DFT results

r2SCAN+rVV10 run on bare monoclinic ZrO2(-111), surface O atom (bonded to 3 Zr, and to Mo of the adsorbate; 1.2 Å below the adsorbate-free surface's top heavy atom) beside the adsorbed product of the step MoO2Cl2 → MoO2Cl* + Cl*, coverage 0.75 per nm² (remark: the product may have lower forms) finished: shortest O–Zr bond length = 2.13 angstrom, maximum bond distance r_max(O–Zr) = 2.25 angstrom, substrate–adsorbate bond distance d(O–Mo) = 2.23 angstrom